DFT results

## rhombohedral BiLi2NaBr6 [R3, #146], neutral Bi_Li (site 1 of 2), supercell size: 40 atoms
DFT-HSE06 results
calculated largest gap near EF: 2.717 eV
calculated energy gap between occupied and unoccupied states: 2.717 eV

## tetragonal Ga2InY5 [I4/mcm, #140], neutral V_Y (4-fold site), 32-atom supercell, referenced to the pure elements
DFT-r2SCAN results
formation energy: 1.68 eV